Simulation summary

| Crystal | Case | Theory | Remark | Trap energy ET − EV for the 0/-1 transition, referenced to the Ge valence band [eV] |
|---|---|---|---|---|
| near-interface Ge vacancy in HfO2/Ge(001) | 3.2 Å inside the Ge from Ge/HfO2 interface 1 (top (001) face of Ge), site with 4 bonds to Ge | TASK | one site in one model; a metastable level in HSE06; includes a wider rearrangement of the stack; not converged with the cell's size; the same calculation in HSE06 missed its lab check | 0.57 |